First-principles data

Task: estimate the LDA result for a neutral Va_O center (next to 2 Ga and 1 Ta) in orthorhombic Ga2TaSbO8 [Cmmm] (24-atom simulation cell).
Answer: calculated widest band gap in the vicinity of the Fermi level 1.490 eV and calculated occupied-unoccupied gap 0.000 eV